First-principles data

When ThRu3 (Cmcm) is calculated with DFT (PBEsol), the bulk modulus is 173 GPa.

When BaBeHF3 (Pnma) is calculated with HSE06 hybrid DFT, the calculated band gap is 7.39 eV.

When CsLu9In8Se18 (C2/m) is calculated with r2SCAN meta-GGA, the volume is 28.0 Å³/atom.

When Nb4W2NiTl2 (I4/mmm) is calculated with r2SCAN meta-GGA, the formation energy is 0.14 eV/atom.

We ran r2SCAN+D4 on Al2GeSiTe2 (P-3m1) and found that its shear modulus is 19 GPa and its Young's modulus is 47 GPa.

We ran HSE06 hybrid DFT on Ga23SbB8N32 (P1) and found that its calculated band gap is 2.12 eV.

We ran r2SCAN meta-GGA on the (001) surface of Zn2SiO4 (Pbca) and found that its surface energy is 0.72 J/m2.

When Ba4Sr3O2(O2)5 (C2/c) is calculated with HSE06 hybrid DFT, the net magnetic moment is 0.00 μB/atom.

When ordered Mg0.3Zn0.7F2 (Cmmm) is calculated with r2SCAN meta-GGA, the net magnetic moment is 0.00 μB/atom.

We ran HSEsol on Be4BPS4 (R3m) and found that its volume is 13.5 Å³/atom.

We ran r2SCAN meta-GGA on cesium aluminate (CsAlO2) (C2/c) and found that its density is 3.89 g/cm³, its energy above competing phases is 144 meV/atom and its cohesive energy is 5.12 eV/atom.

When Eu4Te3 (R-3m) is calculated with r2SCAN+rVV10, the density is 6.42 g/cm³, the energy above competing phases is 63 meV/atom, the cohesive energy is 4.07 eV/atom and the states at Fermi level is 0.46 per eV per atom.

When In2(CN2)3 (P312) (ion: Ag, by: interstitial, directions: 1) is calculated with a learned potential (on structures that it relaxed and DFT didn't), the migration barrier for interstitial Ag along the easiest path, by a learned potential is 2.20 eV.

When BiTaSe2 (P-6m2) is calculated with r2SCAN+rVV10, the shear modulus is 20 GPa and the Young's modulus is 56 GPa.

We ran r2SCAN meta-GGA on Hf4C2N (C2/m) and found that its net magnetic moment is 0.00 μB/atom.

We ran r2SCAN meta-GGA on Cu3Zn2TaO6 (C2/m) and found that its bulk modulus is 143 GPa.